Computed values

RPBE//rev-vdW-DF2 run on CH2C(OH)CHCO(a) → CH2C(O)CHCO(a) + H(a) on the Rh(100) facet (remark: not checked against measurements) finished: energy of reaction with all species adsorbed separately = -0.43 eV
RPBE//rev-vdW-DF2 run on decomposition of adsorbed hexafluoroacetylacetonate to adsorbed CF3C(O)CC(CF3)O and adsorbed H on Ir(100), hfac: hexafluoroacetylacetonate (remark: not checked against measurements) finished: energy of reaction with all species adsorbed separately = -0.03 eV